First-principles data

VAg₃F₈ [C222]
functional: HSE06
theoretical bandgap: 0.15 eV

FeNiPt2 [Pmmm]
functional: HSE06
theoretical bandgap: 0.00 eV

CuMg30AlO32 [P4/mmm]
functional: HSE06
theoretical bandgap: 3.54 eV

zinc thiogallate [P4̄2m]
functional: HSE06
theoretical bandgap: 3.18 eV

BiLi₅Si₂O₈ [C2]
functional: HSE06
theoretical bandgap: 3.84 eV

Sn₂Mn₆ScGe₄ [P6/mmm]
functional: r2SCAN
theoretical bandgap: 0.00 eV

WInBiO₆ [P3̄1c]
functional: HSE06
theoretical bandgap: 2.47 eV

WNbSe₄ [P6̄m2]
functional: HSE06
theoretical bandgap: 0.00 eV

TcHg₂O₂F₄ [C2/m]
functional: HSE06
theoretical bandgap: 2.30 eV

TiRh2Al8 [Immm]
functional: r2SCAN
theoretical bandgap: 0.00 eV

HgEr [Pm3̄m]
functional: r2SCAN
remark: 4f levels left out
theoretical bandgap: 0.00 eV

SrTeSe₂ [P1]
functional: r2SCAN+rVV10
theoretical bandgap: 0.54 eV

Sn₂EuBr₆ [R3̄m]
functional: HSE06
theoretical bandgap: 1.59 eV

PtGeO₄ [P2/m]
functional: r2SCAN
theoretical bandgap: 0.39 eV

US2Br2 [C2/m]
functional: HSE06
theoretical bandgap: 2.66 eV

Co₅Nb₄As₅ [I4̄]
functional: HSE06
theoretical bandgap: 1.77 eV

C₁₀H₂₆Cl₂N₆NiO₈ [P1̄]
functional: HSE06
theoretical bandgap: 4.54 eV

Pd4Pt3P2 [P-1]
functional: HSE06
theoretical bandgap: 0.00 eV

VSn₂InCl₈ [P1̄]
functional: HSE06
theoretical bandgap: 2.18 eV

PtPdMg₄Ge₂ [P6̄m2]
functional: HSE06
theoretical bandgap: 0.00 eV

TiSnP₂O₈ [P2₁/m]
functional: HSE06
theoretical bandgap: 3.08 eV

NH₄N₂SO₂F₅ [P2₁/m]
functional: HSE06
theoretical bandgap: 5.59 eV

TiNb2S4 [C2/m]
functional: HSE06
theoretical bandgap: 0.00 eV

AlGaAg₂Te₄ [I4̄]
functional: HSE06
theoretical bandgap: 1.64 eV